According to WC, monoclinic BeMg3Te2S2 [Cm] (remark: doubtful: it includes the strain energy of another functional's geometry) has a formation energy per atom of -0.9 eV per atom. According to WC, RbKSeS [P3m1] has a formation energy per atom of -0.9 eV per atom. According to LDA, cubic Na2PdH6 [Fm-3m] (remark: doubtful: it includes the strain energy of another functional's geometry) has a formation energy per atom of -0.3 eV per atom. According to OFR2, orthorhombic MgPdZn [Amm2] (remark: doubtful: it includes the strain energy of another functional's geometry) has a formation energy per atom of -0.5 eV per atom. At the optB88-vdW level, trigonal CaMg2S3 [P-3m1] shows a formation energy per atom of -2.1 eV per atom. According to HSE06, orthorhombic Cs2CaI3Cl [Immm] (remark: doubtful: it includes the strain energy of another functional's geometry) has a formation energy per atom of -2.0 eV per atom. According to AM05, BaAgSn3 [I4mm] has a formation energy per atom of -0.5 eV per atom. According to r²SCAN, orthorhombic Mg3Sc6Hf2Ti [Cmmm] has a formation energy per atom of 0.0 eV per atom. According to r²SCAN, rhombohedral ordered Sn0.3Ge0.3Si0.4 [R3m] has a formation energy per atom of 0.1 eV per atom. At the PBEsol+D3 level, tetragonal NaAgCdSnS4 [I-4] (remark: doubtful: it includes the strain energy of another functional's geometry) shows a formation energy per atom of -0.6 eV per atom. At the MACE-MPA-0 (machine-learned potential) level, rhombohedral Na2SnTeO6 [R-3] shows a formation energy per atom of -1.6 eV per atom. According to RPA@r2SCAN, rhombohedral LiGeP [R3m] has a formation energy per atom of -0.4 eV per atom. At the r²SCAN level, cubic V8N [Fm-3m] shows a formation energy per atom of -0.2 eV per atom. According to PBEsol, tetragonal Rb2CuF5 [P4/mmm] (remark: not the ground state; doubtful) has a formation energy per atom of -2.2 eV per atom. At the HSE06 level, rhombohedral Au4SrAs2 [R-3m] (remark: doubtful: it includes the strain energy of another functional's geometry) shows a formation energy per atom of -0.3 eV per atom. At the RPA@r2SCAN level, trigonal La2SeSHF [P3m1] (1 + 1 superlattice) shows a formation energy per atom of -2.5 eV per atom. At the r²SCAN level, orthorhombic In2SSe2 [Imm2] shows a formation energy per atom of -0.7 eV per atom. According to r²SCAN, cubic LiTaIrIn [F-43m] has a formation energy per atom of -0.5 eV per atom. At the WC level, orthorhombic ordered CoNiAs0.5P0.5 [Imma] (remark: doubtful: it includes the strain energy of another functional's geometry) shows a formation energy per atom of -0.4 eV per atom. At the rMS-RPBEl level, cubic LiTaRuPb [F-43m] shows a formation energy per atom of -0.1 eV per atom. At the PBEsol level, La4Al3Ga [Cm] shows a formation energy per atom of -0.4 eV per atom. At the LDA level, tetragonal Y2ZnGeN4 [I-4] shows a formation energy per atom of -1.1 eV per atom. According to GAM, tetragonal Hf2Au2CuZnAl2 [P-4m2] has a formation energy per atom of -0.1 eV per atom. According to MS-B86bl, trigonal Nb3VSi2C2 [P3m1] (remark: doubtful: it includes the strain energy of another functional's geometry) has a formation energy per atom of -0.5 eV per atom. According to LDA, SnGe3Te4 [P3m1] (remark: doubtful: it includes the strain energy of another functional's geometry) has a formation energy per atom of 0.0 eV per atom. At the optB86b-vdW level, Po3Se2S4 [P1] (remark: doubtful: it includes the strain energy of another functional's geometry) shows a formation energy per atom of -0.1 eV per atom. According to r²SCAN, tetragonal ZrSb2 [P4/nmm] has a formation energy per atom of -0.6 eV per atom. According to PBEsol, hexagonal La2Ni2I [P-6m2] has a formation energy per atom of -0.8 eV per atom. According to r2SCAN+D3(BJ)-ATM, cubic Ba4Po3S [Pm-3m] has a formation energy per atom of -1.9 eV per atom. According to r²SCAN, tetragonal Rb2CaCdAs2 [P-4m2] has a formation energy per atom of -0.8 eV per atom. At the mBEEF level, orthorhombic KCaI3 [Cmcm] shows a formation energy per atom of -1.9 eV per atom. According to r2SCAN+rVV10, Al2CO [R-3m] (remark: doubtful: it includes the strain energy of another functional's geometry) has a formation energy per atom of -1.5 eV per atom.